gaseous V(C11H21Si2)2 (C11H21Si2 has SMILES C[Si](C)(C)c1cc[c-]([Si](C)(C)C)c1), from the crystal with space group C2/c, 2 formula units per primitive cell by r²SCAN on an unrelaxed geometry taken from a crystal => energy of the S = 1/2 state relative to the S = 3/2 state 63 kJ mol⁻¹